Relaxed structures from a DFT study of Mo2C (Pbcn); ζ-Fe2N-type structure, axes a < c < b, in tension along [100]

They can include metastable forms, forms that only their symmetry keeps from distorting, and reference structures, such as a clean host or a free molecule. Many lattices were held, and may come from another functional.

The crystal (Mo2C), relaxed in r2SCAN with its tensile strain held at 1% and its other strains free:
{"group": "Pbcn", "cell": {"a": 4.77, "b": 6.033, "c": 5.194}, "sites": [["C", "4c", 0, 0.1227, 0.75], ["Mo", "8d", 0.2455, 0.3779, 0.9203]]}

The crystal (Mo2C), relaxed in r2SCAN with its tensile strain held at 2.5% and its other strains free:
{"group": "Pbcn", "cell": {"a": 4.841, "b": 6.005, "c": 5.166}, "sites": [["C", "4c", 0, 0.3767, 0.75], ["Mo", "8d", 0.2462, 0.1223, 0.5801]]}

The crystal (Mo2C), relaxed in r2SCAN with its tensile strain held at 5% and its other strains free:
{"group": "Pbcn", "cell": {"a": 4.959, "b": 5.959, "c": 5.119}, "sites": [["C", "4c", 0, 0.3752, 0.25], ["Mo", "8d", 0.2476, 0.1228, 0.0812]]}

The crystal (Mo2C), relaxed in r2SCAN with its tensile strain held at 7.5% and its other strains free:
{"group": "Pbcn", "cell": {"a": 5.077, "b": 5.914, "c": 5.075}, "sites": [["C", "4c", 0, 0.1267, 0.75], ["Mo", "8d", 0.2495, 0.3763, 0.5832]]}

The crystal (Mo2C), relaxed in r2SCAN with its tensile strain held at 10% and its other strains free:
{"group": "Pbcn", "cell": {"a": 5.195, "b": 5.872, "c": 5.037}, "sites": [["C", "4c", 0, 0.371, 0.75], ["Mo", "8d", 0.2464, 0.3741, 0.085]]}

The crystal (Mo2C), relaxed in r2SCAN with its tensile strain held at 12.5% and its other strains free:
{"group": "Pbcn", "cell": {"a": 5.313, "b": 5.827, "c": 5.014}, "sites": [["C", "4c", 0, 0.1329, 0.75], ["Mo", "8d", 0.2398, 0.1291, 0.087]]}

The crystal (Mo2C), relaxed in r2SCAN with its tensile strain held at 17.5% and its other strains free:
{"group": "Pbcn", "cell": {"a": 5.549, "b": 5.611, "c": 5.117}, "sites": [["C", "4c", 0, 0.148, 0.25], ["Mo", "8d", 0.2109, 0.1435, 0.5872]]}

The crystal (Mo2C), relaxed in r2SCAN with its tensile strain held at 16.25% and its other strains free:
{"group": "Pbcn", "cell": {"a": 5.49, "b": 5.653, "c": 5.112}, "sites": [["C", "4c", 0, 0.1452, 0.75], ["Mo", "8d", 0.2144, 0.142, 0.4128]]}

The crystal (Mo2C), relaxed in r2SCAN with its tensile strain held at 15.62% and its other strains free:
{"group": "Pbcn", "cell": {"a": 5.46, "b": 5.677, "c": 5.107}, "sites": [["C", "4c", 0, 0.1437, 0.75], ["Mo", "8d", 0.2162, 0.1413, 0.0873]]}

The crystal (Mo2C), relaxed in r2SCAN with its tensile strain held at 15.31% and its other strains free:
{"group": "Pbcn", "cell": {"a": 5.445, "b": 5.705, "c": 5.082}, "sites": [["C", "4c", 0, 0.358, 0.25], ["Mo", "8d", 0.2204, 0.361, 0.5876]]}

The crystal (Mo2C), relaxed in r2SCAN with its tensile strain held at 15% and its other strains free:
{"group": "Pbcn", "cell": {"a": 5.431, "b": 5.745, "c": 5.039}, "sites": [["C", "4c", 0, 0.3605, 0.25], ["Mo", "8d", 0.2274, 0.365, 0.5881]]}

The crystal (Mo2C), relaxed in r2SCAN with its tensile strain held at 13.75% and its other strains free:
{"group": "Pbcn", "cell": {"a": 5.372, "b": 5.793, "c": 5.018}, "sites": [["C", "4c", 0, 0.1359, 0.75], ["Mo", "8d", 0.2345, 0.1316, 0.4122]]}

The crystal (Mo2C), relaxed in PBEsol with its tensile strain held at 1% and its other strains free:
{"group": "Pbcn", "cell": {"a": 4.754, "b": 5.989, "c": 5.161}, "sites": [["C", "4c", 0, 0.3768, 0.25], ["Mo", "8d", 0.2459, 0.1224, 0.0799]]}

The crystal (Mo2C), relaxed in PBEsol with its tensile strain held at 2.5% and its other strains free:
{"group": "Pbcn", "cell": {"a": 4.824, "b": 5.961, "c": 5.134}, "sites": [["C", "4c", 0, 0.3763, 0.25], ["Mo", "8d", 0.2465, 0.1226, 0.0804]]}

The crystal (Mo2C), relaxed in PBEsol with its tensile strain held at 5% and its other strains free:
{"group": "Pbcn", "cell": {"a": 4.942, "b": 5.917, "c": 5.088}, "sites": [["C", "4c", 0, 0.375, 0.75], ["Mo", "8d", 0.2478, 0.1231, 0.5814]]}

The crystal (Mo2C), relaxed in PBEsol with its tensile strain held at 7.5% and its other strains free:
{"group": "Pbcn", "cell": {"a": 5.06, "b": 5.872, "c": 5.046}, "sites": [["C", "4c", 0, 0.1266, 0.75], ["Mo", "8d", 0.2497, 0.376, 0.9169]]}

The crystal (Mo2C), relaxed in PBEsol with its tensile strain held at 10% and its other strains free:
{"group": "Pbcn", "cell": {"a": 5.177, "b": 5.828, "c": 5.01}, "sites": [["C", "4c", 0, 0.3713, 0.25], ["Mo", "8d", 0.2472, 0.3746, 0.5847]]}

The crystal (Mo2C), relaxed in PBEsol with its tensile strain held at 12.5% and its other strains free:
{"group": "Pbcn", "cell": {"a": 5.295, "b": 5.785, "c": 4.983}, "sites": [["C", "4c", 0, 0.3682, 0.25], ["Mo", "8d", 0.2422, 0.3724, 0.5862]]}

The crystal (Mo2C), relaxed in PBEsol with its tensile strain held at 17.5% and its other strains free:
{"group": "Pbcn", "cell": {"a": 5.53, "b": 5.591, "c": 5.064}, "sites": [["C", "4c", 0, 0.1462, 0.75], ["Mo", "8d", 0.2149, 0.1405, 0.413]]}

The crystal (Mo2C), relaxed in PBEsol with its tensile strain held at 16.25% and its other strains free:
{"group": "Pbcn", "cell": {"a": 5.472, "b": 5.678, "c": 5.003}, "sites": [["C", "4c", 0, 0.1406, 0.75], ["Mo", "8d", 0.2263, 0.1345, 0.4119]]}

The crystal (Mo2C), relaxed in PBEsol with its tensile strain held at 15% and its other strains free:
{"group": "Pbcn", "cell": {"a": 5.413, "b": 5.722, "c": 4.987}, "sites": [["C", "4c", 0, 0.3627, 0.25], ["Mo", "8d", 0.2324, 0.3682, 0.5878]]}

The crystal (Mo2C), relaxed in RPBE with its tensile strain held at 1% and its other strains free:
{"group": "Pbcn", "cell": {"a": 4.811, "b": 6.067, "c": 5.228}, "sites": [["C", "4c", 0, 0.3765, 0.25], ["Mo", "8d", 0.2469, 0.1225, 0.0799]]}

The crystal (Mo2C), relaxed in RPBE with its tensile strain held at 2.5% and its other strains free:
{"group": "Pbcn", "cell": {"a": 4.883, "b": 6.039, "c": 5.201}, "sites": [["C", "4c", 0, 0.3759, 0.25], ["Mo", "8d", 0.2476, 0.1228, 0.0803]]}

The crystal (Mo2C), relaxed in RPBE with its tensile strain held at 5% and its other strains free:
{"group": "Pbcn", "cell": {"a": 5.002, "b": 5.996, "c": 5.157}, "sites": [["C", "4c", 0, 0.3745, 0.25], ["Mo", "8d", 0.2495, 0.1236, 0.0814]]}

The crystal (Mo2C), relaxed in RPBE with its tensile strain held at 7.5% and its other strains free:
{"group": "Pbcn", "cell": {"a": 5.121, "b": 5.951, "c": 5.115}, "sites": [["C", "4c", 0, 0.3726, 0.25], ["Mo", "8d", 0.248, 0.3752, 0.5832]]}

The crystal (Mo2C), relaxed in RPBE with its tensile strain held at 10% and its other strains free:
{"group": "Pbcn", "cell": {"a": 5.24, "b": 5.907, "c": 5.081}, "sites": [["C", "4c", 0, 0.3699, 0.25], ["Mo", "8d", 0.2437, 0.3731, 0.5852]]}

The crystal (Mo2C), relaxed in RPBE with its tensile strain held at 12.5% and its other strains free:
{"group": "Pbcn", "cell": {"a": 5.359, "b": 5.858, "c": 5.062}, "sites": [["C", "4c", 0, 0.1339, 0.75], ["Mo", "8d", 0.2369, 0.1302, 0.4132]]}

The crystal (Mo2C), relaxed in RPBE with its tensile strain held at 15% and its other strains free:
{"group": "Pbcn", "cell": {"a": 5.478, "b": 5.777, "c": 5.087}, "sites": [["C", "4c", 0, 0.14, 0.75], ["Mo", "8d", 0.2254, 0.1353, 0.4127]]}

The crystal (Mo2C), relaxed in RPBE with its tensile strain held at 17.5% and its other strains free:
{"group": "Pbcn", "cell": {"a": 5.597, "b": 5.655, "c": 5.148}, "sites": [["C", "4c", 0, 0.1477, 0.75], ["Mo", "8d", 0.2112, 0.1423, 0.0861]]}

The crystal (Mo2C), relaxed in RPBE with its tensile strain held at 16.25% and its other strains free:
{"group": "Pbcn", "cell": {"a": 5.537, "b": 5.7, "c": 5.137}, "sites": [["C", "4c", 0, 0.3554, 0.25], ["Mo", "8d", 0.2155, 0.3595, 0.5864]]}

The crystal (Mo2C), relaxed in RPBE with its tensile strain held at 15.62% and its other strains free:
{"group": "Pbcn", "cell": {"a": 5.507, "b": 5.731, "c": 5.126}, "sites": [["C", "4c", 0, 0.3568, 0.25], ["Mo", "8d", 0.218, 0.3609, 0.5866]]}

The crystal (Mo2C), relaxed in RPBE with its tensile strain held at 15.31% and its other strains free:
{"group": "Pbcn", "cell": {"a": 5.493, "b": 5.752, "c": 5.111}, "sites": [["C", "4c", 0, 0.3581, 0.75], ["Mo", "8d", 0.221, 0.3624, 0.0869]]}

The crystal (Mo2C), relaxed in RPBE with its tensile strain held at 14.05% and its other strains free:
{"group": "Pbcn", "cell": {"a": 5.433, "b": 5.812, "c": 5.073}, "sites": [["C", "4c", 0, 0.3625, 0.25], ["Mo", "8d", 0.2301, 0.3668, 0.5874]]}
